| Crystal | System | Method | Remark | log10 r (r in s⁻¹ per free site) from the gas phase at 1 Torr, 25 °C | log10 r (r in s⁻¹ per free site) from the gas phase at 1 Torr, 250 °C | log10 r (r in s⁻¹ per free site) from the gas phase at 1 Torr, 600 °C | log10 of the surface reaction rate constant in s⁻¹ at 25 °C, from the adsorbed state | log10 of the surface reaction rate constant in s⁻¹ at 250 °C, from the adsorbed state | log10 of the surface reaction rate constant in s⁻¹ at 600 °C, from the adsorbed state |
|---|---|---|---|---|---|---|---|---|---|
| amorphous SiO2 with 4.1 OH per nm² | etch step (*O)3Si(OH) + H2O(g) → (*O)2Si(OH)2 + *OH (H2O breaking the Si-O back bond), at a site where one Si atom starts bonded to O at 1.60, O at 1.63, O at 1.64, O at 1.64 Å, 1.45 nm² cell | transition-state theory on r2SCAN+rVV10 | this method missed its lab check on barriers; a higher saddle may lie on the way; one patch of a glass that a learned potential made; one site of one small amorphous model; the surface is metastable, as it has a lower form | -14.0 | -7.3 | -3.7 | -13.2 | -2.2 | 3.6 |